We ran SCAN+rVV10 on Mo2Ta3W4 (P-3m1, no. 164) and found that its calculated bandgap energy is 0.00 eV.
When Ba2InTe4 (P21/m) is calculated with TASK, the calculated bandgap energy is 0.00 eV.
When a (101)-oriented AgVZr surface (P4/nmm, no. 129) (11.8 Å film) is calculated with HSE06, the calculated bandgap energy is 0.00 eV.
When a (010)-oriented K2PbSeTe surface (P2_1/m, no. 11) (9.0 Å film) is calculated with HSE06, the calculated bandgap energy is 2.39 eV.
When a 2D form of HfPt4S4Se6 (Cm, no. 8) (2 layers) is calculated with HISS+SOC, the calculated bandgap energy is 1.40 eV.
When the (010) surface of HgZn4S2Te3 (Cm) (6.2 Å film) is calculated with HSE06, the calculated bandgap energy is 2.48 eV.
We ran r²SCAN+SOC on a (010)-oriented InIr surface (C2/m, no. 12) (8.9 Å film) and found that its calculated bandgap energy is 0.00 eV.
We ran HSE06 on F18Pb2SrZr3 (Immm, no. 71) and found that its calculated bandgap energy is 7.14 eV.
When ordered In0.2Ga0.8Sb (I-4, no. 82) is calculated with HSE06, the calculated bandgap energy is 0.61 eV.
We ran HSE06 on Au6MgZn5 (Immm, no. 71) and found that its calculated bandgap energy is 0.00 eV.
When a (100)-oriented CuHfSi2 surface (P4/nmm, no. 129) (5.5 Å film) is calculated with HSE06, the calculated bandgap energy is 0.00 eV.
When a (110)-oriented AsNaSr surface (F-43m, no. 216) (15.1 Å film) is calculated with HSE06, the calculated bandgap energy is 1.45 eV.
When a (101)-oriented Ca4Mg surface (I4/m, no. 87) (11.1 Å film) is calculated with HSE06, the calculated bandgap energy is 0.00 eV.
We ran v2-sregTM on Mn2SnS6 (C2/m) and found that its calculated bandgap energy is 0.28 eV.
We ran HSE06 on a (100)-oriented Ag3PTe4 surface (Pmn2_1, no. 31) (8.7 Å film) and found that its calculated bandgap energy is 1.61 eV.
We ran HSE06 on a (100)-oriented Ag4O5Te surface (I4/m, no. 87) (12.4 Å film) (remark: doubtful) and found that its calculated bandgap energy is 0.24 eV.